Within r2SCAN+rVV10, SnAuGdTe₃ [Cmcm, #63] is found to have a quadrupole coupling size (Au) of 59.1 MHz and a highest NQR line (Au) of 30.8 MHz.

In₄AuBiSe₈ [R3m, #160] was studied in r2SCAN+rVV10, where its quadrupole coupling size (Au) equals 105 MHz and its highest NQR line (Au) equals 52.3 MHz.

Within r²SCAN, IrLu₆O₁₂ [R3̄, #148] is found to have a quadrupole coupling size (Ir) of 164 MHz and a highest NQR line (Ir) of 81.9 MHz.

Within r²SCAN, IrMn₃La₂Si₄ [P4̄m2, #115] is found to have a quadrupole coupling size (Ir) of 78.3 MHz and a highest NQR line (Ir) of 39.1 MHz.